Within WC, GeSiO4 (I-4) (-2% biaxial strain in the (001) plane) is found to have a calculated minimum direct energy gap of 4.782 eV. Within mBJ, MnCdTe2 (R3m) (at a pressure of 2 GPa) (remark: not the ground state) is found to have a largest on-site spin moment of 4.392 μ_B.